Simulation summary

* InF3 (01-12), ligand transfer F* + CCl4 → Cl* + CFCl3, which hands Cl to a top In atom (originally bonded to 6 F), 1.17 nm² cell: rev-vdW-DF2//r2SCAN+rVV10 (remark: not checked against measurements) energy of adsorption before the reaction step (negative if bound) -0.30 eV, energy of reaction between the separated reactants and the separated products -0.51 eV, ΔE_rxn (separated reactants → adsorbed products, before desorption) -0.42 eV
* clean GaAs(001)(2×4)-β2, reaction Sb(CH3)3(g) → Sb(CH3)2* + CH3* (dissociative adsorption; Sb(CH3)2 goes to the As atom and CH3 to the Ga atom) at a threefold atom at the trench's edge and the dimer atom that it bears (bare Ga and bare As), 2.55 nm² cell: HSE06-D3(BJ)//r2SCAN+rVV10 (remark: not checked against measurements) energy of adsorption before reaction, with negative values for bound states -1.54 eV, reaction energy from separated reactants to product -1.70 eV
* hydroxylated α-Al2O3(0001), with 15.3 bridging OH per nm², reaction O-H* + SnMe(NMe2)3 → O-SnMe(NMe2)2* + HNMe2 (first ligand exchange), 1.37 nm² cell: HSE06-D3(BJ)//r2SCAN+rVV10 (remark: not checked against measurements) energy change on reactant adsorption (adsorbed minus separated) -1.24 eV, net energy change from isolated reactants to isolated products at the most favorable site examined -1.54 eV, energy of the adsorbed products relative to the separated reactants, prior to desorption -0.47 eV
* hydroxylated β-Ga2O3(010), with 5.8 terminal OH and 5.8 bridging OH per nm², reaction OH* + tBuOH → OtBu* + H2O (surface group's replacement), 1.37 nm² cell: r2SCAN+rVV10 (remark: not checked against measurements) energy of adsorption before reaction, with negative values for bound states -1.11 eV, E(separated products) − E(separated reactants) -0.10 eV, reaction energy for the lowest-energy site found, between separated reactants and separated products -0.18 eV, ΔE_rxn from the separated reactants to the adsorbed products, prior to desorption -0.97 eV, energy of desorption of the gaseous product 0.87 eV
* H-terminated Ge(111) (one H per surface Ge atom), etch step (*Ge)GeH2Cl + H2O(g) → *GeH + GeH2Cl(OH)(g) (H2O breaking the last Ge-Ge back bond), 1.25 nm² cell: HSE06-D3(BJ)//r2SCAN+rVV10 with a ωB97M-V cluster correction (remark: not checked against measurements) energy change on adsorption of the intact reactant (negative if bound) -0.21 eV, net energy change from isolated reactants to isolated products 0.48 eV, ΔE (separated reactants → adsorbed products) 0.22 eV, desorption energy E_des of the volatile product 0.26 eV
* α-cristobalite SiO2(101) surface with 4.9 NH2/nm², reaction N-H* + ZrCp(NMe2)3 → N-Zr(C5H5)(NMe2)2* + HNMe2 (first ligand exchange), 1.63 nm² cell: rev-vdW-DF2//r2SCAN+rVV10 (remark: not checked against measurements; the surface is metastable, as it has a lower form) energy change on reactant adsorption (adsorbed minus separated) -0.81 eV, net energy change from isolated reactants to isolated products -0.55 eV, net energy change from isolated reactants to isolated products at the most favorable site examined -0.65 eV, energy of the adsorbed products relative to the separated reactants, prior to desorption -0.80 eV, volatile by-product desorption energy 0.25 eV
* clean (110) surface of GaSb, reaction PH2C(CH3)3(g) → PHC(CH3)3* + H* (dissociative adsorption; PHC(CH3)3 goes to the Ga atom and H to the Sb atom) at two bonded surface atoms (bare Ga and bare Sb), 1.58 nm² cell: RPBE//r2SCAN+rVV10 (remark: not checked against measurements) energy of adsorption before reaction, with negative values for bound states -0.22 eV, reaction energy from separated reactants to product 0.61 eV
* clean 2×1-reconstructed Si(001), reaction AlCl3(g) → AlCl2* + Cl* (dissociative adsorption; the two halves go to the two atoms of one dimer) at whichever two nearby dimer atoms give the lowest path (bare Si and bare Si), 2.36 nm² cell: RPBE//r2SCAN+rVV10 (remark: not checked against measurements) energy change on reactant adsorption (adsorbed minus separated) -1.21 eV, reaction energy ΔE (separated reactants → product) -1.19 eV, reaction energy from the separated reactants to the product, at the best site found -1.37 eV